AuVOSe in Pmm2, #25 by PBEsol => volumetric mass density 8.730 g/cm³, average nearest-neighbor distance ⟨d_NN⟩ 2.139 Å, lattice parameter a 3.232 Å, lattice parameter b 3.648 Å, unit-cell parameter c 5.533 Å, average distance from the Au site to its 4 nearest neighbors 2.517 Å
RuWO5 in I4mm, #107, in the SnWO5 lattice by PBEsol => average nearest-neighbor distance ⟨d_NN⟩ 1.856 Å, average distance from the Ru site to its 5 nearest neighbors 1.977 Å